DFT results

[MS-B86bl] ZrSnSi2O8 (I-4), -3% (001) biaxial strain: average volume per atom = 10 Å³/atom
[DFT-HSE06] Ba2MgAgAl4 (C2/m): electronic density of states near the Fermi level (within about 0.2 eV) = 0.490 states/eV per atom
[GW (G₀W₀@r2SCAN)] C6F4S4 (P21/c): calculated min. direct gap = 2.976 eV
[DFT-PBEsol] K2Au2ZrTe4 (C222), C222 ordered phase, 100% dissimilar pairs: average volume per atom = 31 Å³/atom
[rev-vdW-DF2] Sc2S2Se (R-3m): average volume per atom = 22 Å³/atom
[DFT (LDA)] RuCo2NiAl2 (P3m1), at 2.5 GPa: magnetic moment = 0.2 μB per atom
[LAK] TiW2Mn (P4/nmm): electronic density of states near the Fermi level (within about 0.2 eV) = 0.512 states/eV per atom
[DFT (LDA)] CS14 (R-3m): hole conductivity effective mass (directional harmonic mean) = 3.100 m_0
[DFT-r2SCAN] FeZrF6 (P4/mmm), P4/mmm order with 67% unlike pairs: D_calc = 3.176 g/cm^3, average nearest-neighbor distance = 2.007 angstrom
[rev-vdW-DF2] Mg2Cu3Si (R-3m) (remark: doubtful: it includes the strain energy of another functional's geometry): ΔEf = -0.2 eV per atom
[MACE-MPA-0 (machine-learned potential)] MgNi2Al (P4/mmm): isotropic shear modulus μ (Hill approximation) = 52.24 GPa, VRH Young's modulus = 135.6 GPa, elastic stiffness coefficient c11 = 152.4 GPa, elastic stiffness coefficient c12 = 91.92 GPa, elastic stiffness coefficient c13 = 96.53 GPa, elastic stiffness coefficient c33 = 134.8 GPa
[DFT-HSE06] K2NaYCl6 (R-3), +3% biaxial strain in the (0001) plane, other dimensions held: calculated band gap = 6.5 eV
[DFT-HSE06] Y2CoWO6 (R-3), alternating spin-up and spin-down (10-11) planes: magnetic moment = 0.1 μB per atom
[PBEsol+DMFT] Hf2TaNiSi4 (Pmm2): largest local d moment surviving at long times in the paramagnet = 0.000 μ_B, largest instantaneous d-electron local moment = 0.965 μ_B, quasiparticle mass enhancement = 1.017
[OFR2] WMnFeGa (F-43m): average volume per atom = 12 Å³/atom
[DFT-PBEsol] CoCuInSb (P2/m): ΔEf = 0.0 eV per atom
[DFT-r2SCAN] Sr4GaSi3 (Pmm2), +0.5% axial strain in the [001] direction: a = 4.144 angstrom, b = 4.785 angstrom, cell length c = 11.57 angstrom, D_calc = 3.652 g/cm^3, average nearest-neighbor distance = 2.907 angstrom, minimum first-shell distance around Ga = 2.550 angstrom
[HSEsol] Ta2RuAl3 (P63/mmc): electronic density of states near the Fermi level (within about 0.4 eV) = 0.473 states/eV per atom
[DFT-PBEsol] La6TiNbBi10 (P-31m): ΔEf = -0.8 eV per atom
[r2SCAN+SOC] inverse Heusler Fe2CoGe, -2% (110) biaxial strain: electronic density of states near the Fermi level (within about 0.2 eV) = 0.556 states/eV per atom, largest local magnetic moment (spin contribution) = 2.770 μ_B, maximum magnitude of the site-projected orbital moment = 0.037 μ_B
[DFT-HSE06] CaTaNbFe3 (I4/mmm), keeping the CaTaNbRu3 lattice: magnetic moment = 1.1 μB per atom
[DFT-PBEsol] PbGe2Cl6 (C2/m): average volume per atom = 34 Å³/atom
[TM] HgPb2SnS4 (C2/m) (remark: doubtful: it includes the strain energy of another functional's geometry): ΔEf = -0.4 eV per atom
[r2SCAN+D3(BJ)] C2N2O (Cmce): ΔEf = 0.5 eV per atom